Calculated properties

PbSr2Se3 (No. 164); r²SCAN, of the electrons alone, at long wavelengths; linear birefringence 0.140; refractive index (RI) 2.530
TaCsSe3 (No. 36); DFT-r2SCAN; density 5.75 g/cm³; E_coh 4.43 eV per atom
Ir2La3C2Br2 (No. 71); r²SCAN+rVV10; density 8.11 g/cm³; decomposition energy ΔEd (compound minus competing phases) 67 meV atom⁻¹; E_coh 6.22 eV per atom; density of states at the Fermi level 0.35 per eV per atom
SnAlLi (No. 186); DFT-r2SCAN; enthalpy of formation -0.22 eV per atom
BaSiS3 (No. 62); r²SCAN+rVV10; magnetic moment 0.00 μ_B/atom
ZrBa2PoO6 (No. 148); DFT-r2SCAN; highest hole effective mass in any crystal direction 0.59 m₀; vertical energy spacing from the valence band edge to the next band below 1.91 eV; smallest splitting between the lowest and next conduction bands near the conduction band minimum 0.31 eV; smallest separation ΔE_min to the next band for near-edge hole states 1.60 eV
CuBO2 (No. 9); DFT-HSE06; V/N 12.8 Å³ per atom
LaLi2RbF6 (No. 123); DFT-r2SCAN (remark: without LO-TO splitting); highest optical phonon frequency at Γ 510 1/cm